Calculated properties

GdRhIn4 (space group Pmma)
functional: PBE+U
volume per atom: 23 Å3/atom